{"compound": "α-Ge", "system": "complex formed by a monovacancy and an O interstitial (V_Ge–Oᵢ), at the measured lattice, charge -1, spin 1/2, about Cs symmetry, nucleus: Ge with 3 Ge at 2.46 to 2.55 Å, with the most spin", "method": "r2SCAN on HSE06 geometries", "remark": "probably depends on the cell's size; sensitive to the k-mesh; the isotropic part lacks core polarization", "a_iso(⁷³Ge) [MHz]": -210, "uniaxial part (A∥ − A_iso)/2 of the Ge-73 hyperfine tensor [MHz]": -7.78}
{"compound": "the gas-phase dissociation W(CO)2(NO) → W(CO)2 + NO", "method": "r2SCAN-D4//ωB97X-D3(BJ)", "remark": "not checked against measurements", "bond dissociation energy (BDE) at 0 K [eV]": 3.66}
{"compound": "silicon (100) surface in the 2×1 reconstruction with one fluorine atom at each end of every dimer", "system": "etch step (*Si)SiF3 + Cl2(g) → *SiCl + SiClF3(g) (Cl2 breaking the last Si-Si back bond; once the site has reacted with 2 F2), periodic slab with a lateral area of 1.18 nm²", "method": "HSE06-D3(BJ)//r2SCAN+rVV10", "remark": "its k-points omit Γ, so the gap may be too wide; may include the relief of strain in an etched pit", "calculated band gap E_g of the thin slab after reaction (surface states included, any gas-phase product removed) [eV]": 2.03, "highest occupied orbital energy ε_HOMO of the slab relative to E_vac (post-step, any volatile product removed) [eV]": -7.16, "slab LUMO energy vs. vacuum after reaction, with any gas-phase product removed [eV]": -5.12}
{"compound": "breaking of the silicon-silicon bond in Si(SiH₃)₃-SiH₃ (a molecular model of silicon) by liquid water", "system": "extra explicit H2O: 3, medium: pure water, mechanism: direct with no adduct, not the lowest path found", "method": "LC-ωPBE-D3(BJ)/SMD//B3LYP-D4", "remark": "this method missed its lab check", "maximum Gibbs energy rise from the reactants or any minimum to a later transition state at 25 °C [kJ mol⁻¹]": 168.6}
{"compound": "gas-phase dissociation Ti(OiPr) → Ti + OiPr", "method": "PBE0-D3(BJ)//ωB97X-D3(BJ)", "remark": "not checked against measurements; a ground state's spin is unsure", "bond dissociation energy (BDE) at 0 K [eV]": 4.20}
{"compound": "Al at the symmetric Σ7 [-111] tilt grain boundary on the (321) plane in bcc Mo", "system": "substitutional at the most open Mo site, one solute per 0.93 nm²", "method": "r2SCAN", "remark": "this method missed its lab check", "energy of the segregated solute minus that of the solute on a substitutional site in bulk Mo [eV]": 0.02}
{"compound": "gas-phase reaction Al(C2H5)2F → Al(C2H5)F + C2H5", "method": "optB88-vdW//PBE0-D3(BJ)", "remark": "not checked against measurements", "enthalpy of reaction at 298 K [kJ mol⁻¹]": 295.5}
{"compound": "wurtzite ZnO with Ca on 25% of the cation sites", "system": "stress-free, one quasi-random Zn36Ca12O48 cell", "method": "LDA", "remark": "not checked against measurements", "a [Å]": 3.324, "unit-cell dimension along the c axis [Å]": 5.163}
{"compound": "Ru(0001) surface with a 1/4 ML p(2×2) oxygen adlayer in hcp hollow sites", "system": "surface Ru atom (bonded to O and 9 Ru, and to S of the adsorbate; 1.1 Å below the adsorbate-free surface's top heavy atom; one of 2 alike) beside reacted SOCl2 (split into OS (on Ru) and 2 × Cl (on Ru)), areal coverage of 0.99 per square nanometer", "method": "r2SCAN on r2SCAN+rVV10 geometries", "remark": "other products may be lower", "atoms-in-molecules (AIM) charge on Ru in the ground state [e]": 0.30, "Bader charge on core-ionised Ru, counting the hole's positive charge [e]": -0.03}
{"compound": "amorphous oxide of In and Ga in the atomic ratio 1:5", "system": "O atom (bonded to 1 In and 2 Ga; 3.95 Å from the defect) at an O vacancy holding two H (charge +2; as one H on metal and a hydroxyl; the missing O was bonded to 1 In and 3 Ga; nearest metals Ga at 1.9 Å, Ga at 2.2 Å, Ga at 2.3 Å, In at 2.5 Å and Ga at 3.6 Å)", "method": "r2SCAN", "remark": "not checked against measurements; a learned potential made the glass; without the cell's charged background, about 0.2 eV higher per unit of positive charge; with the core hole its sign may differ", "O 1s binding energy shift without final-state effects, relative to the O average in the defect-free film [eV]": -0.86, "initial-state ΔBE(O 1s) vs. the same atom without the defect [eV]": 0.03}
{"compound": "gaseous SnMe3Cl⁺", "system": "doublet, cation of: chlorotrimethyltin", "method": "ωB97X-D3(BJ)", "ZPVE [eV]": 2.929}
{"compound": "Zr₂Zn", "space_group": "I4/mmm", "system": "r2SCAN-relaxed structure", "method": "LAK + Boltzmann transport with a constant mean free path", "remark": "the same calculation in r2SCAN missed its lab check; the lattice has imaginary phonons at 295 K in one or more functionals", "apparent carrier concentration from the magnitude of the mean Hall coefficient at 295 K [×10²² cm⁻³]": 1.98, "μ_H/λ at 295 K (mean free path λ in nm) [cm2/V·s]": 2.40}
{"compound": "am-SiO₂ with a surface OH concentration of 4.1 per nm²", "system": "C atom (in CH3Ga; bonded to 3 H and Ga) of the adsorbed product of the step O-H* + O-GaMe2* → (O)2GaMe* + CH4 (earlier: GaMe3 binds at O-H and loses Me as CH4), areal coverage of 0.69 per square nanometer", "method": "PBEsol ΔSCF on r2SCAN+rVV10 geometries", "remark": "its lab check passed, but had no case like this; one small patch, and a learned potential made the glass; the surface is metastable, as it has a lower form; the product may have lower forms", "C 1s XPS peak position on a binding-energy scale zeroed at the adsorbate-free surface's vacuum level and calibrated with one measured line [eV]": 290.41}
{"compound": "4H-SiC", "system": "vacancy on the Si sublattice (VSi), 4H polytype, charge -2, spin 1, on the quasi-cubic site of Si, about Cs symmetry, nucleus: Si with 4 C at 1.83 to 1.90 Å, 1.83 Å from the atom with the most spin", "method": "HSE06", "remark": "not fully relaxed; the isotropic part lacks core polarization", "smallest-magnitude principal value of the ²⁹Si hyperfine tensor [MHz]": 14.5, "median-magnitude eigenvalue of A(²⁹Si) [MHz]": 14.9, "²⁹Si A-tensor eigenvalue of greatest magnitude [MHz]": 15.6}
{"compound": "isolated neutral As–Sn atom pair", "system": "lowest electronic state found, relative to the separated-atom limit", "method": "scalar-relativistic Hartree-Fock", "remark": "not checked against measurements", "energy relative to the separated atoms at R = 1.3 Å [eV]": 50.49, "energy relative to the separated atoms at R = 1.4 Å [eV]": 33.45, "energy relative to the separated atoms at R = 1.5 Å [eV]": 22.08, "energy relative to the separated atoms at R = 1.6 Å [eV]": 14.35, "energy relative to the separated atoms at R = 1.8 Å [eV]": 5.546, "energy relative to the separated atoms at R = 2 Å [eV]": 1.729}
{"compound": "P at the Σ5 (210)[001] symmetric tilt grain boundary in fcc Rh", "system": "interstitial, 1.24 solute atoms per nm²", "method": "PBEsol + Landauer transport", "remark": "the same calculation in r2SCAN missed its lab check on pure metals' clean boundaries; may not be converged", "added area-specific resistance vs. the undoped boundary [fΩ m²]": 0.012, "area-normalized resistance [fΩ m²]": 0.330, "R̄ [%]": 43.5, "Landauer G/A [×10¹⁵ S/m²]": 1.320}